Si3H8* → SiH3SiHSiH3* + H* reaction on PF3-precovered (3.1 PF3/nm²) RuSi(110) of CsCl type with Ru/Si termination, cell cross-section 0.97 nm^2 by harmonic transition-state theory on rev-vdW-DF2 (remark: this method missed its lab check on clean surfaces' barriers; an adsorbate has partly split; an adsorbed state may be short-lived) -> log10 of the backward rate constant in s⁻¹ (300 °C, per site at unit coverages) 6.6
reaction N2H4* → 2 NH2* on Ru(0001) precovered with 1.9 chd per nm², 1.59 nm² cell, chd: 1,3-cyclohexadiene by harmonic transition-state theory on optB88-vdW//rev-vdW-DF2 (remark: the same calculation in rev-vdW-DF2 missed its lab check on clean surfaces' barriers) -> log10 of the forward rate constant in s⁻¹ (200 °C) 11.5, log10 of the forward rate constant in s⁻¹ (300 °C) 11.8, log10 of the forward rate constant in s⁻¹ (400 °C) 12.0, log10 of the backward rate constant in s⁻¹ (300 °C, per site at unit coverages) -6.2
α-cristobalite SiO2 (101) with silanol number αOH = 4.9 nm⁻² (single silanols), Ga atom (in C4H11GaN2; bonded to 2 N, and to 2 O of the surface) of the adsorbed product of the step O-Ga(NMe2)2* + H → O-Ga(NMe2)(NMeCH2)* + H2 (earlier: Ga(NMe2)3 monomer binds at O-H and loses NMe2 as HNMe2), surface coverage 0.61 nm⁻² by r2SCAN+rVV10 (remark: the product may have lower forms) -> bond length Ga-N 1.87 Å, shortest bond length Ga-O (to the surface) 1.80 Å, longest bond length Ga-O (to the surface) 2.08 Å, height above the adsorbate-free surface's top heavy atom 0.9 Å
a-InGaZnO (In:Ga:Zn = 5:1:6), O atom (neighbours Zn at 1.86 Å (which has 4 O), Zn at 1.88 Å (4 O), In at 2.03 Å (4 O)), non-defective cell, melt-quench realization 5, spectrum broadened by 1 eV, photon energies calibrated using the experimental ZnO peak by r2SCAN with a full core hole (remark: not checked against measurements; a learned potential made the glass) -> peak cross-section of the O K-edge absorption (1st of 2 peaks) 0.69 Mb, peak cross-section of the O K-edge absorption (2nd of 2 peaks) 1.02 Mb